Calculated properties

VSi3C4 in #156 | MACE-MPA-0 (machine-learned potential) | lowest optical phonon frequency at Γ (imaginary shown as negative) 126.4 cm-1
Pd6Ge2Si in #174 | GGA-PBEsol | lowest optical phonon frequency at Γ (imaginary shown as negative) 43.45 cm-1
ordered Mg0.25Zn0.75O in #115, +4.5% uniaxial deformation along [110] | GGA-PBEsol | lowest optical phonon frequency at Γ (imaginary shown as negative) 103.3 cm-1
Co7Ta4Ge6 in #229 | GGA-PBE | lowest optical phonon frequency at Γ (imaginary shown as negative) 11.18 cm-1
Ta3NbC4 in Pm-3m | GGA-PBEsol | lowest optical phonon frequency at Γ (imaginary shown as negative) 149.9 cm-1
ordered CuAl0.5Ga0.5O2 in #164 | r²SCAN | lowest optical phonon frequency at Γ (imaginary shown as negative) 63.21 cm-1
HgZnSe2 in P3m1 | Stillinger-Weber (force field) | lowest optical phonon frequency at Γ (imaginary shown as negative) 25.01 cm-1
ordered Cd0.5Hg0.5S0.5Se0.5 in #160, -1.5% uniaxial deformation along [0001] | MACE-MPA-0 (machine-learned potential) | lowest optical phonon frequency at Γ (imaginary shown as negative) 25.28 cm-1
Heusler Ni2FeSi | SevenNet-l3i5 (machine-learned potential) | lowest optical phonon frequency at Γ (imaginary shown as negative) 138.2 cm-1
Pt3Co3Mg2C2 in #115 | MACE-MPA-0 (machine-learned potential) | lowest optical phonon frequency at Γ (imaginary shown as negative) -68.29 cm-1
elpasolite Cs2LiYCl6 in Fm-3m, at 3 GPa | DFT-LDA | lowest optical phonon frequency at Γ (imaginary shown as negative) 55.70 cm-1 | one-third of the trace of the high-frequency dielectric tensor 3.442
ordered TlCl0.5Br0.5 in #99 | DFT-LDA | lowest optical phonon frequency at Γ (imaginary shown as negative) 17.99 cm-1